DFT results

Within vdW-DF-cx, a SrVZnF<sub>6</sub>(11-20) slab [P312, trigonal] (10.8 Å thick film) is found to have a largest spin moment on one atom of 2.761 μB.
As<sub>3</sub>SeS<sub>2</sub>Cl<sub>3</sub> [R3, rhombohedral] was studied in MACE-MPA-0+D3(BJ) (machine-learned potential), where its energy of formation equals -0.46 eV per atom.
Within GGA-PBEsol, I at the Te position (ITe) (next to 2 Hg and 2 Mg) in MgHg<sub>2</sub>Te<sub>3</sub> [Cm, monoclinic] (sublattice concentration 1/18) is found to have a calculated widest gap near the Fermi level of 0.366 eV and a calculated gap between filled and empty levels of 0.000 eV.
A neutral Al vacancy (site 5 of 5) in Al5As4Sb [Cm] (50-atom cell) was studied in r2SCAN meta-GGA, where its mean outward shift of the defect site's first shell of neighbours equals -0.187 Å and its largest shift of a host atom equals 0.441 Å.
Within MACE-MPA-0 (machine-learned potential), TiV6Mn2 [C2/m] is found to have a bulk modulus of 183 GPa.
LiNbRhIn [F-43m, cubic] was studied in r2SCAN meta-GGA, where its shear modulus (Hill average) equals 69.92 GPa, its Young's modulus (Hill average) equals 181.4 GPa, its elastic constant C11 equals 212.1 GPa, its elastic constant C12 equals 117.9 GPa, its elastic constant C44 equals 91.13 GPa and its Poisson's ratio (Hill average) equals 0.297.
MgCdS2 [P-4m2] was studied in HSE06 hybrid DFT, where its calculated smallest direct gap equals 2.999 eV.
Within PET-OMat-S (machine-learned potential), IrPt3 [Pm-3m] is found to have a volume of 15.4 Å³ per atom.
Within rev-vdW-DF2, La2Rh3CuAl4 [P-4m2] is found to have a density of states within about 0.4 eV of the Fermi level of 0.725 states/eV per atom.
Within HSE06 hybrid DFT, a Mg<sub>2</sub>GeSi<sub>2</sub>O<sub>8</sub>(001) slab [C2/m, monoclinic] (7.6 Å thick film) is found to have a calculated smallest direct gap of 4.037 eV.
Within r²SCAN+D3(BJ), a 2D sheet of SnAu<sub>2</sub>F<sub>8</sub> [P-1, triclinic] (2 layers thick) is found to have a mean electron mass of 2.49 electron masses.
Sc2RuPd [P4/mmm] was studied in WC (remark: doubtful), where its density of states within about 0.4 eV of the Fermi level equals 0.346 states/eV per atom.
The (010) surface of TiVO3 [P21/m] (10.1 Å film) was studied in GGA-PBEsol (remark: doubtful: the cell isn't fully relaxed), where its surface energy equals 1.48 J/m².
Y<sub>3</sub>Zn<sub>2</sub>Si<sub>4</sub> [C2/m, monoclinic] was studied in GGA-PBEsol, where its energy of formation equals -0.74 eV per atom.
Pb at the Ga position (PbGa) (site 2 of 3) in Y<sub>2</sub>PdAu<sub>3</sub>Ga<sub>4</sub> [C222, orthorhombic] (sublattice concentration 1/12) was studied in r2SCAN meta-GGA, where its lattice constant a equals 6.004 Å, its lattice constant b equals 6.009 Å, its lattice constant c equals 10.92 Å, its mean distance from the doped site to its 4 nearest neighbours equals 2.829 Å and its change in volume per atom equals 2.464 %.
a NaPoSe<sub>2</sub>(001) slab [I4<sub>1</sub>/amd, tetragonal] (11.9 Å thick film) was studied in AM05, where its density of states within about 0.2 eV of the Fermi level equals 0.250 states/eV per atom.